Calculated properties

1. Ge2Sb2O9 (C2/c): DD-r2SCANH with spin-orbit coupling calculated bandgap energy 3.7 eV